DFT results

YPt2Sn2 (P21/m) was studied in r2SCAN, where its D_calc equals 10.56 g cm⁻³, its atomization energy per atom equals 5.27 eV per atom and its Fermi-level density of states equals 0.30 per eV per atom.
KLuCr2O8 (I-4) was studied in r2SCAN, where its D_calc equals 4.93 g cm⁻³ and its atomization energy per atom equals 5.22 eV per atom.
Zn4TlP3 (P4/mmm) was studied in r2SCAN, where its D_calc equals 5.83 g cm⁻³, its energy above the convex hull of competing phases equals 61 meV atom⁻¹ and its atomization energy per atom equals 2.45 eV per atom.
Sr2Pt3O8 (R-3m) was studied in r2SCAN, where its D_calc equals 7.93 g cm⁻³, its energy above the convex hull of competing phases equals -15 meV atom⁻¹ and its atomization energy per atom equals 4.83 eV per atom.
NiCoMoO6 (P312) was studied in r2SCAN+U, where its D_calc equals 5.66 g cm⁻³ and its energy above the convex hull of competing phases equals 161 meV atom⁻¹.
Within r2SCAN, TlThF5 (P-1) is found to have a D_calc of 7.43 g cm⁻³, an energy above the convex hull of competing phases of 39 meV atom⁻¹ and an atomization energy per atom of 5.50 eV per atom.
Within r2SCAN, AcB6 (Pm-3m) is found to have a D_calc of 6.53 g cm⁻³, an energy above the convex hull of competing phases of -264 meV atom⁻¹, an atomization energy per atom of 6.42 eV per atom and a Fermi-level density of states of 0.10 per eV per atom.
LiAuSn (P63/mmc) was studied in r2SCAN, where its D_calc equals 9.23 g cm⁻³, its energy above the convex hull of competing phases equals -5 meV atom⁻¹, its atomization energy per atom equals 3.18 eV per atom and its Fermi-level density of states equals 0.26 per eV per atom.
RbAuSe2 (P4/mbm) was studied in r2SCAN+rVV10, where its D_calc equals 6.34 g cm⁻³, its energy above the convex hull of competing phases equals -55 meV atom⁻¹ and its atomization energy per atom equals 3.20 eV per atom.
LaMgSn (Pnma) was studied in r2SCAN, where its D_calc equals 5.49 g cm⁻³ and its atomization energy per atom equals 3.66 eV per atom.
RbCdSb (P63/mmc) was studied in r2SCAN+rVV10, where its D_calc equals 4.87 g cm⁻³, its energy above the convex hull of competing phases equals 13 meV atom⁻¹ and its atomization energy per atom equals 2.15 eV per atom.
Within r2SCAN, Pt3Sn4 (P63/mmc) is found to have a D_calc of 11.06 g cm⁻³, an atomization energy per atom of 4.79 eV per atom and a Fermi-level density of states of 0.30 per eV per atom.
Within r2SCAN+rVV10, zinc-blende cadmium(II) selenide is found to have a D_calc of 5.60 g cm⁻³, an energy above the convex hull of competing phases of -376 meV atom⁻¹ and an atomization energy per atom of 2.74 eV per atom. In experiments on it, the density is 5.74 g/cm³ (zincblende, 300 K). In experiments on CdSe (P63mc), the cohesive energy is 484 kJ/mol, or 2.51 eV per atom (heats of formation).
SrCd2P2 (P-3m1) was studied in r2SCAN, where its D_calc equals 5.18 g cm⁻³, its energy above the convex hull of competing phases equals -92 meV atom⁻¹ and its atomization energy per atom equals 2.89 eV per atom.
Fe2CuGe2 (Pmma) was studied in PBE, where its D_calc equals 7.95 g cm⁻³, its energy above the convex hull of competing phases equals 5 meV atom⁻¹, its atomization energy per atom equals 4.26 eV per atom and its Fermi-level density of states equals 0.37 per eV per atom.
Within PBE, CePt3 (Pm-3m) is found to have a D_calc of 16.60 g cm⁻³, an energy above the convex hull of competing phases of -73 meV atom⁻¹, an atomization energy per atom of 6.20 eV per atom and a Fermi-level density of states of 0.56 per eV per atom.